{"formula": "orthorhombic Ag₃FeF₇", "sg": "Cmmm, no. 65", "xc": "r2SCAN+U", "remark": "has imaginary modes; may be too low, without LO-TO splitting", "maximum phonon frequency [cm-1]": 578}
{"formula": "trigonal AgCuNiF₆", "sg": "P3̄1c, no. 163", "xc": "r2SCAN+U", "maximum phonon frequency [cm-1]": 490, "highest LO phonon frequency at Γ [cm-1]": 490, "average phonon frequency [cm-1]": 256, "Debye temperature from the first moment of the phonon density of states [K]": 491, "width of the widest forbidden frequency range between phonon bands [cm-1]": 10, "energy of zero-point lattice vibrations [meV/atom]": 47.6}
{"formula": "cubic TiMnIrSi", "sg": "F4̄3m, no. 216", "xc": "DFT-r2SCAN", "maximum phonon frequency [cm-1]": 437, "highest LO phonon frequency at Γ [cm-1]": 404, "average phonon frequency [cm-1]": 251, "Debye temperature from the first moment of the phonon density of states [K]": 482, "width of the widest forbidden frequency range between phonon bands [cm-1]": 65, "energy of zero-point lattice vibrations [meV/atom]": 46.7}
{"formula": "γ-bismuth triborate", "xc": "DFT-r2SCAN", "maximum phonon frequency [cm-1]": 1275, "highest LO phonon frequency at Γ [cm-1]": 1275, "average phonon frequency [cm-1]": 607, "Debye temperature from the first moment of the phonon density of states [K]": 1164, "width of the widest forbidden frequency range between phonon bands [cm-1]": 0, "energy of zero-point lattice vibrations [meV/atom]": 112.8}
{"formula": "cubic TaRhSn", "sg": "F4̄3m, no. 216", "xc": "DFT-r2SCAN", "maximum phonon frequency [cm-1]": 260, "highest LO phonon frequency at Γ [cm-1]": 260, "average phonon frequency [cm-1]": 162, "Debye temperature from the first moment of the phonon density of states [K]": 311, "width of the widest forbidden frequency range between phonon bands [cm-1]": 0, "energy of zero-point lattice vibrations [meV/atom]": 30.1}
{"formula": "monoclinic Ba₂TeSe₅", "sg": "Cm, no. 8", "xc": "r2SCAN+rVV10", "maximum phonon frequency [cm-1]": 229, "average phonon frequency [cm-1]": 105, "Debye temperature from the first moment of the phonon density of states [K]": 202, "width of the widest forbidden frequency range between phonon bands [cm-1]": 38, "energy of zero-point lattice vibrations [meV/atom]": 19.6, "constant-volume specific heat (Cv, 298 K) [J/g·K]": 0.244}
{"formula": "orthorhombic YScS₃", "sg": "Pnma, no. 62", "xc": "DFT-r2SCAN", "maximum phonon frequency [cm-1]": 408, "highest LO phonon frequency at Γ [cm-1]": 408, "average phonon frequency [cm-1]": 210, "Debye temperature from the first moment of the phonon density of states [K]": 402, "width of the widest forbidden frequency range between phonon bands [cm-1]": 0, "energy of zero-point lattice vibrations [meV/atom]": 39.0}
{"formula": "orthorhombic iron borate", "sg": "Pnma, no. 62", "xc": "r2SCAN+U", "maximum phonon frequency [cm-1]": 1366, "highest LO phonon frequency at Γ [cm-1]": 1366, "average phonon frequency [cm-1]": 534, "Debye temperature from the first moment of the phonon density of states [K]": 1024, "width of the widest forbidden frequency range between phonon bands [cm-1]": 232, "energy of zero-point lattice vibrations [meV/atom]": 99.2, "measured": "FeBO3 (R-3c): Debye temperature = 830.2 K (single crystal, 298 K, from elastic constants, Hill average from single-crystal elastic constants, Brillouin scattering)"}
{"formula": "Cu2FeSiS4", "sg": "I-42m", "xc": "DFT-r2SCAN", "maximum phonon frequency [cm-1]": 513, "highest LO phonon frequency at Γ [cm-1]": 513, "average phonon frequency [cm-1]": 240, "Debye temperature from the first moment of the phonon density of states [K]": 461, "width of the widest forbidden frequency range between phonon bands [cm-1]": 107, "energy of zero-point lattice vibrations [meV/atom]": 44.7}
{"formula": "tetragonal Ba₄Bi₂O", "sg": "I4mm, no. 107", "xc": "r2SCAN+rVV10", "maximum phonon frequency [cm-1]": 335, "highest LO phonon frequency at Γ [cm-1]": 244, "average phonon frequency [cm-1]": 97, "Debye temperature from the first moment of the phonon density of states [K]": 187, "width of the widest forbidden frequency range between phonon bands [cm-1]": 36, "energy of zero-point lattice vibrations [meV/atom]": 18.1}
{"formula": "cubic YCu₇O₁₂", "sg": "Im3̄, no. 204", "xc": "DFT-r2SCAN", "maximum phonon frequency [cm-1]": 632, "average phonon frequency [cm-1]": 372, "Debye temperature from the first moment of the phonon density of states [K]": 713, "width of the widest forbidden frequency range between phonon bands [cm-1]": 18, "energy of zero-point lattice vibrations [meV/atom]": 69.1, "constant-volume specific heat (Cv, 298 K) [J/g·K]": 0.518}
{"formula": "tetragonal Nb₃Ga₂", "sg": "P4/mbm, no. 127", "xc": "DFT-r2SCAN", "maximum phonon frequency [cm-1]": 318, "average phonon frequency [cm-1]": 195, "Debye temperature from the first moment of the phonon density of states [K]": 373, "width of the widest forbidden frequency range between phonon bands [cm-1]": 10, "energy of zero-point lattice vibrations [meV/atom]": 36.2, "constant-volume specific heat (Cv, 298 K) [J/g·K]": 0.276}